Calculated properties

optB88-vdW gives a (001)-oriented Ca3Pd2As4 surface [C2/m, #12] (16.1 Å thick film) a vacuum work function of 4.32 eV.

DFT (PBEsol) gives a (110)-oriented slab of Pd2AgSb (approximately 9 Å thick, indexed in the ordered unit cell, with Cu on the outermost Ag sites) a vacuum work function of 4.77 eV.

DFT (PBEsol) predicts that the (11-20) surface of CrMoCN [P3m1] (5.6 Å film) has a vacuum work function of 4.26 eV.

HSE06 hybrid DFT gives the (010) surface of Pd4Cu5 [Immm] (8.0 Å film) a vacuum work function of 4.62 eV.

SOGGA gives a (001)-oriented Au8ZnAl2 surface [P-1, #2] (19.8 Å thick film) (remark: doubtful: the cells may differ in a second way, such as a distortion that only some of them made, so their differences needn't come from the stated change) a vacuum work function of 4.90 eV.

r2SCAN meta-GGA predicts that a (10-10)-oriented slab of MoPd5 (film thickness ca. 8 Å, Miller–Bravais indices {11-20} in the hexagonal parent, Ag substitution at the outermost Pd positions) has a vacuum work function of 4.44 eV.

GAM predicts that the (110) surface of BaInP [P4/nmm] (9.6 Å film) has a vacuum work function of 3.40 eV.

HSE06 hybrid DFT gives a (100)-oriented Pt2Pd8Bi surface [C2/m, #12] (6.9 Å thick film) a vacuum work function of 5.21 eV.

r2SCAN meta-GGA predicts that a (11-20) film of LaIrZn (about 11 Å thick, with Ru for the outermost Ir) has a vacuum work function of 3.10 eV.

DFT (PBEsol) predicts that the (010) surface of ZrCoSi [Pnma] (7.6 Å film) has a vacuum work function of 4.28 eV.

DFT (PBEsol) gives the (110) surface of Mn4Co3Ni [P4/mmm] (6.0 Å film) a vacuum work function of 4.78 eV.

GAM predicts that a (10-10)-oriented Y2Ir3Ga surface [P63/mmc, #194] (14.2 Å thick film) has a vacuum work function of 3.37 eV.

HSE06 hybrid DFT gives the (100) surface of TaAl [I41/amd] (9.8 Å film) a vacuum work function of 4.56 eV.

HISS gives a (101)-oriented CeCoGeH surface [P4/nmm, #129] (10.4 Å thick film) a vacuum work function of 4.08 eV.

DFT (PBEsol) predicts that a (001)-oriented slab of Pd2Al (~15 Å thick, outermost Pd replaced by Au) has a vacuum work function of 4.94 eV.

DFT (PBEsol) gives a (001)-oriented V2WSi6 surface [C222, #21] (19.1 Å thick film) a vacuum work function of 4.23 eV.